crystal  space group  case  theory  remark  result
β-Si3N4(0001) with surface densities of 6.0 nm⁻² for NH2 and 6.0 nm⁻² for NH  -  band of the bend of NH bonded to Mo and N (the lower in wavenumber of 2 such; one mode per cell) at the reacting site after the step N-MoF5* + N2H4 → N-MoF4(NHNH2)* + HF (earlier: MoF6 binds at N-H and loses F as HF; one surface proton had also moved), 1.5 nm² supercell  PBEsol  such values missed their lab check in r2SCAN+rVV10; the product may have lower forms; less sure, as it couples to atoms that were held  harmonic vibrational wavenumber ν̃ 678 cm^-1
m-hafnium(IV) oxide  -  Ru_i, most stable configuration of each charge state  r2SCAN  not checked against measurements  relaxation volume for q = +1, EF at the VBM 9.6 Å³; ΔV_rel (q = +1, EF = EC) 10.5 Å³
Ag at the Σ19 (331)[1-10] symmetric tilt grain boundary in fcc Cu  -  substituting for Cu 2.3 Å from the boundary plane, one solute atom per 1.11 nm²  r2SCAN  this method missed its lab check  impurity segregation energy with respect to the substitutional position in bulk Cu (negative = attractive) -0.31 eV
InGaZnO4 in a low-density amorphous state at 5.24 g/cm³  -  O atom (bonded to 2 In and 2 Zn; 3.77 Å from the defect) at interstitial H (charge -1; as a hydroxyl; nearest metals Ga at 2.4 Å, Zn at 2.5 Å, Ga at 3.1 Å, Ga at 3.6 Å and Zn at 3.6 Å)  r2SCAN  such values missed their lab check; a learned potential made the glass; it may ionize in a larger cell; metals trap two of the electrons, and in HSE06 such forms are almost never as stable as charge +1; includes a lasting rearrangement of the glass; the sign means little, as η is near 1  ¹⁷O C_Q 2.39 MHz; asymmetry parameter of the nuclear quadrupole interaction 0.92
otherwise clean Si(001)-2×1  -  reaction CH3* + H* → CH4(g) (recombinative desorption) at facing atoms of two dimer rows (Si-CH3 and Si-H), 2.36 nm² cell  r2SCAN+rVV10  a bare dimer is flat rather than buckled in some state  transition-state interatomic distance of the C–H bond made in the reaction 1.38 Å; d(Si–C) at the TS (bond cleaved) 2.52 Å; d(Si–H) at the TS (bond cleaved) 1.80 Å; lower bound on ν_imag at the transition state 1099 cm^-1
model SiOCH: methylated a-SiO2, 2.8 Si-CH3 nm⁻², 1.4 OH nm⁻²  -  reaction O-H* + TaCl5 → O-TaCl4* + HCl, cell footprint 1.45 nm², gas pressure set to 10 Pa  transition-state theory on optB88-vdW//r2SCAN+rVV10  r2SCAN+rVV10 missed its lab check on sticking probabilities; one patch of a glass that a learned potential made; the slab may have a lower form  log10 of the net rate per site in s⁻¹ at 150 °C, for this reaction in the absence of competing ones 4.0; log10 of the net rate per site in s⁻¹ at 250 °C, for this reaction in the absence of competing ones 3.5; log10 of the net rate per site in s⁻¹ at 350 °C, for this reaction in the absence of competing ones 2.9; log10 of the net rate per site in s⁻¹ at 450 °C, for this reaction in the absence of competing ones 2.4
surface reaction cyclo[CH2CH2CHCHCH](ads) → CpH(ads) + H(ads) on Ni/Si-terminated NiSi(111)  -  -  rev-vdW-DF2  this method missed its lab check  intrinsic activation energy of the surface step, from the adsorbed reactant 1.30 eV
BaAlGe  P-6m2  r2SCAN structure  r2SCAN + spin-orbit coupling  the lattice has imaginary phonons at 295 K in one or more functionals  ρ₀λ product along a (constant mean free path approximation) 18.2 ×10⁻¹⁶ Ω m²; resistivity–mean free path product for transport along c, constant-λ approximation 42.4 ×10⁻¹⁶ Ω m²; ρ×λ figure of merit (constant mean free path, from the isotropic average of the conductivity tensor) 22.5 ×10⁻¹⁶ Ω m²
Si3Ge (P-4m2) with Sb on 12.5% of the Ge sites (1.5×10²¹ cm⁻³)  -  ordered alloy, periodic array of neutral dopants, at the undoped r2SCAN lattice, no spin-orbit coupling  TASK on r2SCAN geometries  not checked against measurements  Fermi level position above the conduction band edge of the undoped host in the rigid-band approximation (RBA) at the same electron count 0.611 eV; DOS(EF) of the pristine host under equivalent rigid-band electron doping 6.1e+21 per eV per cm³
InLaNi2  Pmma  DFT-r2SCAN optimised structure, b0 < a0 < c0  r2SCAN + spin-orbit coupling  -  ballistic-limit conductance per cross-sectional area, current crossing the (001) plane 0.363 ×10¹⁵ S/m²; ballistic-limit conductance per cross-sectional area, current crossing the (100) plane 0.437 ×10¹⁵ S/m²; ballistic-limit conductance per cross-sectional area, current crossing the (010) plane 0.438 ×10¹⁵ S/m²; ballistic-limit conductance per cross-sectional area, current crossing the (110) plane 0.442 ×10¹⁵ S/m²; ballistic-limit conductance per cross-sectional area, current crossing the (101) plane 0.398 ×10¹⁵ S/m²; ballistic-limit conductance per cross-sectional area, current crossing the (011) plane 0.444 ×10¹⁵ S/m²
O_i at the Al3Sc(111)/TiN(111) CSL interface (N-terminated TiN)  -  preferred interstitial site, one solute in every 0.87 nm², 1:4 surface cells coincident, 0° twist, TiN lattice strained by -3.4% and -3.4%  r2SCAN  not checked against measurements; an idealized interface, with no sites tried inside the TiN  E_segr vs interstitial solute in bulk Al3Sc (<0 = bound) -1.07 eV
zinc-blende boron monophosphide  F-43m  Mg_B, net charge -1 per defect, number density 1 x 10^20/cm^3, scattering by free charge carriers excluded  HSE06 (partly with r2SCAN force constants) + T-matrix and Boltzmann transport  the same calculation in r2SCAN missed its lab check on dopants that give free carriers  lattice thermal conductivity (LTC) at T = 200 K 288 W m⁻¹ K⁻¹; lattice thermal conductivity (LTC) at T = 400 K 135 W m⁻¹ K⁻¹; lattice thermal conductivity (LTC) at T = 600 K 96.4 W m⁻¹ K⁻¹
HfO2 on SiO2 (both amorphous)  -  Si atom (bonded to 4 O at 1.61 to 1.65 Å; 2.8 Å from the defect's centre; 1.8 Å into the amorphous SiO2 from the interface) at interstitial H (charge -1; 2.3 Å into the amorphous SiO2 from the interface) in a stack  PBEsol ΔSCF on HSE06 geometries  atoms' shifts narrowly missed their lab check; one small model of the interface; the frozen core made Si's shifts 12% too large in test molecules  Si 2p core-level shift with respect to the mean binding energy in the interior of a-SiO2 without the defect -1.00 eV; ΔE_init(Si 2p) relative to the mean binding energy inside defect-free a-SiO2 -0.71 eV; final-state contribution to the Si 2p core-level shift relative to the mean line inside defect-free amorphous SiO2 -0.29 eV
cyclo-C(C)CHCHCHCHCH adsorption structure on Mo(110)  -  -  rev-vdW-DF2  this method missed its lab check  formation energy relative to CH4(g) and H2(g) 5.26 eV
isolated slab with 8 metal-atom layers built from bulk ferroelectric Pca21 ZrO2 in the (111) orientation  -  polar axis [001], adsorbed species: OH⁻ (positive face) and H⁺ (negative face), 1 each per 46 Å²  r2SCAN+rVV10  not checked against measurements  surface energy (mean of both faces, relative to the crystal and free H2O at 0 K) 1.17 J/m2; E_form from bulk monoclinic P21/c and free molecular H2O at 0 K 243.1 meV per cation; total energy of the corresponding bulk phase relative to the bulk m-phase (P21/c) 34.8 meV per cation; E(products) − E(reactants) per pair of charges put on the faces when the bare slab takes up H2O -2.934 eV
isolated system of one neutral selenium atom and one neutral krypton atom  -  sign convention: + for a positive Kr end, state: lowest found  scalar-relativistic r2SCAN  -  μ(R = 0.3 Å) 0.89 D; μ(R = 0.35 Å) 0.46 D; μ(R = 0.4 Å) -3.89 D; μ(R = 0.45 Å) 0.84 D; μ(R = 0.5 Å) 0.72 D; μ(R = 0.6 Å) 1.12 D
2×1 reconstruction of the clean Ge(001) surface  -  reaction PH3(g) → PH2* + H* (dissociative adsorption; PH2 goes to the Ga atom and H to the Ge atom) at the two atoms of one dimer (bare Ge and bare Ga), surface cell area 2.56 nm²  transition-state theory on rev-vdW-DF2//r2SCAN+rVV10  r2SCAN+rVV10 missed its lab check on barriers; the adsorbed state is at another site  log10 of the surface reaction rate constant in s⁻¹, starting from the adsorbed state, at 300 °C 3.3; log10 of the surface reaction rate constant in s⁻¹, starting from the adsorbed state, at 400 °C 4.6; log10 of the surface reaction rate constant in s⁻¹, starting from the adsorbed state, at 500 °C 5.7
[MnF4]²⁻ in aqueous solution  -  tetrahedral, sextet  ωB97M-V/SMD//B3LYP-D4 with no outer waters  -  bond order between manganese and fluorine from Wiberg analysis 0.25
atomic P on the Si-terminated C54-TiSi2(111) surface  -  axes a < b < c, 1.5 P atoms/nm², most stable site  r2SCAN+rVV10 on rescaled rev-vdW-DF2 geometries  the same calculation in rev-vdW-DF2 missed its lab check on pure metals; the clean surface is partly reconstructed  P chemisorption energy (gas ref. PH3 − 3/2 H2, exothermic negative) -0.76 eV
substitutional W at the Zr site 1.1 Å below the Si-terminated ZrSi2(021) surface  -  axes c < a < b  rev-vdW-DF2  this method missed its lab check on pure metals  substitution energy E_sub (W on the Zr site, elemental solid reference states) 1.76 eV; ΔE_seg (this site minus the equivalent site at 4.6 Å depth) -0.62 eV
the gas-phase dissociative electron attachment e⁻ + SeO2Br2 → SeO2Br⁻ + Br  -  -  CCSD(T)//ωB97X-D3(BJ)  not checked against measurements  thermodynamic threshold energy at 0 K -3.03 eV
Y-doped m-ZrO2 (P21/c, 12.5% cation substitution, 3.12% of O sites vacant for charge compensation, dopants filling successive cation planes normal to the polar-phase c axis)  -  fully relaxed Zr28Y4O62 supercell  r2SCAN+rVV10  -  direction-averaged clamped-strain static permittivity 18.8; average high-frequency dielectric constant ε∞ 4.69; lowest principal low-frequency permittivity at constant strain, electronic plus ionic 16.0; intermediate principal value of the clamped static dielectric tensor 19.5; maximum principal value of the clamped static dielectric tensor (constant strain) 21.0
a Ga dangling bond (backed by three As) near the interface of Al2O3 on In0.5Ga0.5As(110)  -  0.8 Å into the In0.5Ga0.5As from interface 2, the lower (110) face of In0.5Ga0.5As against Al2O3  r2SCAN  one site in one model; shallow levels aren't counted  defect charge q stable over the whole In0.5Ga0.5As bandgap 1 e
gas-phase reaction GeH3(NEt2) → GeH3 + NEt2  -  -  a collision-limit estimate on PBE0-D3(BJ)  not checked against measurements  maximum possible log10 k∞ at 200 °C, k∞ in s⁻¹ -11.6; maximum possible log10 k∞ at 300 °C, k∞ in s⁻¹ -6.4; maximum possible log10 k∞ at 400 °C, k∞ in s⁻¹ -2.7